DFT-PBEsol predicts that AgCuIn (Cm) (+1% biaxial strain in the (001) plane) has a longest Cu–neighbour distance in the first coordination sphere of 3.465 Å and a strain component in the direction normal to (001) of -1.540 %.
DFT-PBE predicts that Sn2Cu3Ni3 (Pm) (uniaxially strained by -3% along [100]) has a longest Cu–neighbour distance in the first coordination sphere of 2.863 Å and an average transverse strain of 1.301 %.
DFT-PBE predicts that K2CuAs (Cmcm) (-0.75% biaxial strain in the (001) plane) has a longest Cu–neighbour distance in the first coordination sphere of 2.355 Å and a strain component in the direction normal to (001) of 0.679 %.
DFT-PBE predicts that Al6Cu2NiMn3 (P2/m) (under an applied pressure of 1.5 GPa) has a longest Cu–neighbour distance in the first coordination sphere of 2.813 Å and a ΔV/V of -1.137 %.
DFT-PBE gives LuCu6Al6 (Immm) (-0.8% biaxial strain in the (001) plane) a longest Cu–neighbour distance in the first coordination sphere of 2.704 Å and a strain component in the direction normal to (001) of 0.472 %.
DFT-PBEsol gives Hf4AgCu (C2/m) (-3% uniaxial strain along [001]) a longest Cu–neighbour distance in the first coordination sphere of 3.170 Å and an average transverse strain of 1.046 %.
DFT (r2SCAN) predicts that Cu8SbAs3 (Amm2) ((010)-plane biaxial strain: -0.5%) has a longest Cu–neighbour distance in the first coordination sphere of 2.771 Å and a strain component in the direction normal to (010) of 0.532 %.
DFT-PBE gives InCuAu (Cmcm) ((001)-plane biaxial strain: -2%) a longest Cu–neighbour distance in the first coordination sphere of 2.870 Å and a strain component in the direction normal to (001) of 2.156 %.
DFT-PBEsol predicts that W2InCuO8 (P2) (uniaxially strained by +1% along [001]) has a longest Cu–neighbour distance in the first coordination sphere of 2.321 Å.
DFT-PBEsol gives Al5Cu6 (C2/c) ((001)-plane biaxial strain: +3%) a longest Cu–neighbour distance in the first coordination sphere of 2.728 Å and a strain component in the direction normal to (001) of -3.783 %.
DFT-PBEsol gives SnNiCu2 (Pm) (uniaxially strained by -1% along [100]) a longest Cu–neighbour distance in the first coordination sphere of 2.818 Å and an average transverse strain of 0.356 %.
DFT (r2SCAN) predicts that Al3Cu2Ir (Fmm2) has a longest Cu–neighbour distance in the first coordination sphere of 2.741 Å.
DFT-PBEsol predicts that Cu2AgNi (P2) ((001)-plane biaxial strain: +3%) has a longest Cu–neighbour distance in the first coordination sphere of 2.775 Å and a strain component in the direction normal to (001) of -2.247 %.
DFT-PBEsol predicts that CuMnB8 (C2/m) (under an applied pressure of 6 GPa) has a longest Cu–neighbour distance in the first coordination sphere of 2.316 Å and a ΔV/V of -2.550 %.
DFT (LDA) predicts that dilithium cuprate (C2/c) (uniaxially strained by -1% along [100]) has a longest Cu–neighbour distance in the first coordination sphere of 1.814 Å.
DFT (r2SCAN) gives W2GaCuO8 (P2) (uniaxially strained by -3.6% along [001]) a longest Cu–neighbour distance in the first coordination sphere of 2.273 Å and an average transverse strain of 1.334 %.